Calculated properties

compound & case & method & remark & result \\
\hline
interstitial N near the interface of HfO2/SiO2 on Si(001) (model 2) & 0.3 Å into the amorphous SiO2 from interface 3, the second interface of SiO2 with HfO2, bonded to 1 Hf + 1 O + 1 Si at charge 0, bonded to 1 O + 2 Si at charge -1, Fermi level at the VBM of Si, against N2 molecules & HISS & one site in one model; not checked against measurements & formation energy, charge state 0 3.39 eV \\
a Ga vacancy near the interface of SiO2 on the polar faces of Al0.25Ga0.75N & 5.8 Å into the Al0.25Ga0.75N from interface 1, the metal face, (0001), of Al0.25Ga0.75N against SiO2, at a site bonded to 4 N, Fermi level at the VBM of Al0.25Ga0.75N, against α-Ga & HISS & one site in one model; not converged with the cell's size; an unsure charge correction; a hybrid's energy for a metal is a doubtful reference; not checked against measurements & formation energy, charge state -2 12.20 eV; formation energy, charge state -3 14.96 eV \\
vacant O site near the interface between SiO2 and relaxed Si0.25Ge0.75(001) & 0.0 Å inside amorphous SiO2 from interface 1, site coordinated by 2 Si, Fermi level at the valence band maximum of Si0.25Ge0.75, relative to O2 molecules & HISS & one site in one model; not checked against measurements & formation energy, charge state 0 4.94 eV; formation energy, charge state -1 8.63 eV; formation energy, charge state -2 10.08 eV \\
CoCl adsorbed on Al/Co-terminated CoAl(110) precovered with 6.6 H per nm² & 0.91 nm² cell & rev-vdW-DF2 & this method missed its lab check on clean surfaces & formation energy, ΔE_form, using solid Co, HCl gas and H2 gas as references -0.42 eV \\
CHOH* on Cl-precovered Rh(211), 5.6 Cl nm⁻² & A = 1.07 nm² & r2SCAN+rVV10//rev-vdW-DF2 & the same calculation in rev-vdW-DF2 missed its lab check on clean surfaces; the slab's lower magnetic state isn't used & E_f [CH4(g)/H2O(g)/H2(g) reference] 1.16 eV \\
SiH2CH3 adsorbed on Co/Si-terminated CoSi(100) precovered with 3.4 CH2CHCH2 per nm² & 1.17 nm² cell & rev-vdW-DF2 & this method missed its lab check on clean surfaces; the layer rearranges into a higher form than its reference, and a lower one may exist & E_f [CH4(g)/SiH4(g)/H2(g) reference] -0.28 eV; change in adsorbate binding energy from the clean surface (positive = weakened, negative = strengthened) 0.74 eV \\
oxygen vacancy near the interface of (0001)-oriented GaN with HfO2 & interface 2, GaN (000-1) (N face)/amorphous HfO2, d = 2.1 Å into the HfO2, site bonded to 3 Hf atoms, Fermi level at the VBM of GaN, against O2 molecules & hybrid DFT (HSE06) & one site in one model; not checked against measurements & formation energy, charge state +1 3.61 eV; formation energy, charge state 0 6.49 eV \\
adsorbed cyclo-CH2CHCHCHCHCH on the (111) surface of platinum & - & rev-vdW-DF2 & this method missed its lab check & formation energy ΔEf with respect to gaseous CH4 and H2 4.22 eV \\